Simulation summary

GGA-PBEsol predicts that the (11-20) surface of CoPd2Ni4 (R3m) (5.1 Å thick) has a computed bandgap of 0.00 eV. HSE06 predicts that the (100) surface of Ta4Mo (I4/m) (7.3 Å thick) has a computed bandgap of 0.00 eV.